Simulation summary

crystal & symmetry & system & method & remark & a$_{iso}$(⁹¹Zr) [MHz] \\
\hline
monoclinic ZrO2 & P21/c & Al on Zr's site next to N on O's site, charge -1, spin 1/2, on the O site with 3 Zr at a mean 2.09 Å, about C1 symmetry, nucleus: Zr with 6 O at 2.04 to 2.29 Å and 1 N at 2.20 Å, 2.2 Å from the atom with the most spin & PBEsol on HSE06 geometries & this charge is never the stable one; the isotropic part is numerically unsure by about 3 MHz; the isotropic part lacks core polarization & 14.5 \\
HfZrO4 & Pc & La on Zr's site next to Ta on Hf's site, polar orthorhombic phase, Hf and Zr in alternate (001) planes, charge -1, spin 1/2, about C1 symmetry, nucleus: Zr with 7 O at 2.04 to 2.26 Å, 3.45 Å from the atom with the most spin & r2SCAN on HSE06 geometries & hardly checked against measurements for such a metal; the isotropic part is numerically unsure by about 3 MHz; the isotropic part lacks core polarization; in a test radical the isotropic part was over 25% off the all-electron value & -5.66 \\